## Ag₇Au₃Zn [P3m1, no. 156]
r2SCAN meta-GGA results
density of states at the Fermi level: 0.21 per eV per atom

## YAu₂Si [Pnma, no. 62]
r2SCAN meta-GGA results
compression modulus: 121 GPa